DFT results

## tetragonal Pb8S2TeSe5 (#139)
MACE-MPA-0 (machine-learned potential) results
formation energy: -0.53 eV per atom

## ZrSnS4 (Pmn21), sheet, 1 layer
LDA results
remark: doubtful: it includes the strain energy of another functional's geometry
formation energy: -0.99 eV per atom